compound  system  theory  remark  result
first transition state in the aqueous cleavage of the Si-B bond of SiH2(OH)-BH3⁻ (a cluster model of boron-doped silicon) by HF2⁻ with NH4⁺  3 further explicit waters, etchant at 1 mol/L, its parts already together, direct path with no adduct; at this point: H transfer  B3LYP-D4/C-PCM  -  Si-B distance (bond to the leaving group) 2.002 Å; magnitude of the imaginary frequency 609 cm-1
the reaction NiCl2* → NiCl* + Cl* on Ni/Si-terminated NiSi(111) precovered with 5.2 I per nm²  1.16 nm² cell  harmonic transition-state theory on rev-vdW-DF2  this method missed its lab check on clean surfaces' barriers; the layer rearranges into a higher form than its reference, and a lower one may exist; the barrier may be too high, as the path starts above the reactants' lowest state; the saddle has no imaginary mode on a rigid slab; the saddle is mainly another motion than the bond's breaking  log10 of the backward rate constant in s⁻¹ (300 °C, per site at unit coverages) 3.4
gas-phase proton-transfer reaction BCl2CH3 + HCl → BCl3 + CH4  -  CCSD(T)//ωB97X-D3(BJ)  the same calculation in ωB97M-V missed its lab check on activation energies  activation enthalpy at 298 K (from separated reactants, singlet path) 135.4 kJ/mol
intermediate of the gas-phase oxidative addition Ru(chd)(CO)2 + PH3 → RuH(PH2)(chd)(CO)2  singlet, with both the old and the new bonds; chd: 1,3-cyclohexadiene  r²SCAN-D4//ωB97X-D3(BJ)  not checked against measurements  enthalpy at 298 K relative to the separated reactants -71.5 kJ/mol
reaction Mo((CH3)3CN)2Cl2* + Al* → Mo((CH3)3CN)2Cl* + AlCl* on Mo(110) precovered with 14.3 Al per nm²  supercell area of 1.75 nm²  harmonic transition-state theory on RPBE//rev-vdW-DF2  an adsorbed state may be short-lived; it may split as it lands; may be too fast, as any rise to the separated fragments isn't counted  log10 of the forward rate constant in s⁻¹ (200 °C, per site at unit coverages) 9.3; log10 of the forward rate constant in s⁻¹ (300 °C, per site at unit coverages) 10.0; log10 of the forward rate constant in s⁻¹ (400 °C, per site at unit coverages) 10.4
amorphous phase of In-Ga-Zn-O with 2:1:2 cation stoichiometry  O atom (bonded to 3 In and 1 Zn at 1.94 to 2.28 Å), quenched, defect-free, sample ID 6  LAK on r²SCAN geometries  such values missed their lab check; a learned potential made the glass  quadrupole coupling C_Q of ¹⁷O -2.17 MHz
the aqueous cleavage of the Hf-O bond of Hf(OH)3-OY(OH)2(H2O) (a cluster model of doped or mixed HfO2) by H3PO4  3 further explicit waters, etchant at 1 mol/L, a path on which the metal first binds the new group  PBE0-D3(BJ)/SMD//B3LYP-D4  this method missed its lab check; the metal has fewer neighbors than in many solids, so may react far more easily than its film; the metal may hold too few waters; ωB97M-V's barriers on metals are below measured ones; forms with a further bridge, which can be much lower, were left out  Gibbs energy barrier at 25 °C (largest rise from the reactants or any minimum reached first, even off the path) 51.9 kJ/mol; log10 of the Eyring rate per bond in s⁻¹ (25 °C, 1 mol/L of etchant) 3.7
amorphous In-Ga-Zn oxide (In:Ga:Zn = 5:1:6)  O atom (bonded to 1 In, 1 Ga and 2 Zn; 3.54 Å from the defect) at an O vacancy with one H 3.3 Å away (charge -1; as H on metal; the missing O was bonded to 2 In and 2 Zn; the metals nearest to the vacant site are In at 1.6 Å, Zn at 1.8 Å, Zn at 2.0 Å, Zn at 2.3 Å and Zn at 3.6 Å)  r2SCAN  not checked against measurements; a learned potential made the glass; it may ionize in a larger cell; metals trap two of the electrons, and in HSE06 such forms are almost never as stable as charge +1; without the cell's charged background, about 0.2 eV higher per unit of positive charge; with the core hole its sign may differ  initial-state O 1s binding-energy shift (relative to its element's mean in the defect-free film) -0.54 eV; initial-state O 1s binding-energy shift (relative to the same atom without the defect) -0.38 eV